{"compound": "SiH2(NHtBu)2 adsorbed on bare W(110)", "system": "coverage 0.67 per nm², intact", "method": "r2SCAN+rVV10", "shortest Si-W bond length between adsorbate and surface [Å]": 2.49, "shortest N-W bond length between adsorbate and surface [Å]": 2.50, "shortest H-W bond length between adsorbate and surface [Å]": 1.81, "largest Δr(Si–H) upon adsorption [Å]": 0.205, "largest Δr(Si–N) upon adsorption [Å]": 0.089, "largest Δr(C–N) upon adsorption [Å]": 0.035}